DFT results

1. Co(0001) on BaF2(111) (fluorite structure): r2SCAN+rVV10 with HSE06 band edges electron barrier 3.47 eV
2. R-3m PtCoO2(11-20) on P-4m2 HgCdTe2(001) [zincblende (100)]: r2SCAN+rVV10 with HSE06 band edges (remark: this method failed a lab check: a barrier's change between two metals on one substrate) electron barrier -0.15 eV, hole barrier 0.58 eV
3. Pm-3m HfRu (100)/P-31m SrSb2O6 (10-12): r2SCAN+rVV10 (remark: this method failed a lab check: work of separation) work of separation 4.56 J/m²
4. C2/c Ta2O5 (100) contacted by P4/mmm FePd (101): r2SCAN+rVV10 with HSE06 band edges (remark: this method failed a lab check: a barrier's change between two metals on one substrate) electron barrier 0.70 eV, hole barrier 3.99 eV
5. B in place of Si at the interface of TiSi(010) on Si(110), 1.59×10¹⁴ per cm²: r²SCAN (remark: the contact is strongly strained; the reference site may not be converged; an idealized interface; this method failed its lab check) segregation energy (from the interior of Si) -1.32 eV, segregation energy (from the interior of TiSi) -0.60 eV, partition energy (inside TiSi less inside Si) -0.71 eV
6. I4122 CdAs2(100) on R-3m Bi2Se3(0001): r2SCAN+rVV10 with HSE06 band edges valence offset (film less substrate) 0.98 eV
7. Sr0.5Pb0.5SnO3/SrSn0.5Ti0.5O3, pseudomorphic on Sr0.5Pb0.5SnO3(001): a dielectric-dependent hybrid + spin-orbit coupling hole barrier from the first layer into the second 0.661 eV, computed first layer's gap 3.290 eV, computed second layer's gap 4.936 eV
8. Zn0.1875Cd0.625Mg0.1875Se0.0625Te0.9375/ZnTe, pseudomorphic on Hg0.5Zn0.5Te(110): HSE06 + spin-orbit coupling electron barrier from the first layer into the second 0.110 eV, hole barrier from the first layer into the second -0.176 eV, computed first layer's gap 1.601 eV, computed second layer's gap 1.534 eV
9. crystalline WZn on amorphous HfO2: r²SCAN (remark: a learned potential made the glass; this method failed its lab check) effective work function 3.937 eV
10. a-P2O5 on top of 4H-SiC: r²SCAN (remark: a learned potential made the glass) insulator density 1.923 g/cm³, insulator's optical permittivity 1.993
11. AlSb/AlGaSb (Al fraction 0.125), pseudomorphic on Al0.125Ga0.875Sb(110): HSE06 + spin-orbit coupling electron barrier from the first layer into the second -0.367 eV, hole barrier from the first layer into the second -0.371 eV, computed first layer's gap 1.449 eV, computed second layer's gap 0.711 eV
12. R3m GeTe (11-20) contacted by P6_3/mmc Zr (10-11): r2SCAN+rVV10 with HSE06 band edges (remark: this method failed a lab check: a barrier's change between two metals on one substrate) electron barrier 0.33 eV
13. Ca2N–ML HfS2 interface: r2SCAN+rVV10 unrelaxed work of separation 2.180 J/m², spacing 2.238 Å, work function of the contact 3.587 eV, change of vacuum level on adding the sheet 1.357 eV
14. F-43m BeTe (111)B/C2/c PrNbO4 (22-1) heterojunction: r2SCAN+rVV10 with HSE06 band edges (remark: 4f levels left out) valence offset (film less substrate) 4.01 eV, conduction offset (film less substrate) 1.16 eV
15. Li2SiO3 (100)/Co (0001) interface: r2SCAN+rVV10 (remark: this method failed a lab check: a work of adhesion's change between two substrates) work of separation 0.55 J/m², work of adhesion (at most twice the metal's surface energy) 0.55 J/m², contact angle 142 degrees
16. BaF2 (110)/NiAl (110) interface: r2SCAN+rVV10 with HSE06 band edges electron barrier 2.78 eV